Crystal	System	Theory	Remark	In-As distance at the transition state (a bond that the reaction breaks, shortest of 3) [Å]	In-As distance at the transition state (a bond that the reaction breaks, longest of 3) [Å]	Lower bound on the transition state's imaginary frequency [cm-1]
clean InAs(110)	etch step (*As)2(*AsH)InBr → the surface without it + InBr(g) (InBr leaving; once the site has reacted with 1 HBr), 1.57 nm² cell	r2SCAN+rVV10	the saddle covers only part of the step	2.89	4.06	37